DFT results

formula, functional, remark, result
"a-B-Ca-O-N (cation ratio B:Ca = 63:37, N/(N+O) = 0.24)", r2SCAN+rVV10, a learned potential made the glass, mean nearest-neighbour bond distance 1.970 Å; per-atom formation energy -2.45 eV per atom
"a-Al-Si-O-N (cation ratio Al:Si = 61:39, N/(N+O) = 0.13)", a learned potential, -, ρ 2.749 g cm⁻³; number density 81.79 atoms/nm³; average cation coordination 4.218
a-AlBLiSiOx (Al:B:Li:Si = 44:25:24:7), r2SCAN, a learned potential made the glass, static relative permittivity ε_r 6.46
"a-Ge–Sb–Se (16 at.% Ge, 23 at.% Sb and 61 at.% Se)", r2SCAN with HSE06's shift, "a learned potential made the glass; this method failed a lab check: Tauc gap, between like materials", theoretical Tauc band gap 1.52 eV